Computed values

## Ba2SrB18 [P4/mmm], (001) surface, terminated by half a plane of Ba, with B, 4 B, B and Ba beneath and, on the other side, terminated by half a plane of Ba, with B, 4 B, B and Sr beneath
r²SCAN results
mean E_surf: 2.45 J/m²
isotropic part of the mean tensile surface stress: 0.6 N/m

## SrSi7N10 [Pc], carbon on the nitrogen site, at (0.63, 0.13, 0.3), Wyckoff 2a
HSE06 results
acceptor ionization energy (0/1-): 1.65 eV
E_CBM - E(0/1-): 3.67 eV

## SrCu4S3 [Cmcm], (001) surface, ending in Cu over S, from the bulk band edges
r²SCAN results
IP: 5.12 eV

## FeSi4As4 [P1], nitrogen on the arsenic site, lattice site 1a (0.76 0.66 0.57), growth environment most favourable for its incorporation
r2SCAN with HSE06 band edges results
remark: further charges may be stable
ΔHf (EF = E_VBM + Eg/2): 2.51 eV